Calculated properties

1. clean tungsten (110) surface, reaction Hf(NMe2)4 → Hf(NMe2)3* + NMe2* (Hf(NMe2)4 = tetrakis(dimethylamido)hafnium) at a full inhibitor layer of (dimethylamino)trimethylsilane (bound by SiMe3(NMe2) → SiC5H14N* + ½ H2; 2.0 per nm²), surface cell area 1.48 nm², p = 10 Pa: transition-state theory on optB88-vdW//r²SCAN+rVV10 (remark: not checked against measurements; an unconfirmed saddle; other bonds change too; the inhibitors move aside, over an unknown barrier; with estimated vibrations) log k (base 10, k in s⁻¹) for the surface reaction from the adsorbed state at 250 °C -10.0